Simulation summary

Formula & Space group & Theory & Lowest zone-centre optic mode frequency (negative when imaginary) [1/cm] \\
\hline
trigonal Ti$_{2}$Mo$_{5}$CrN$_{8}$ & P3m1, no. 156 & PET-OMat-S (machine-learned potential) & 67.38 \\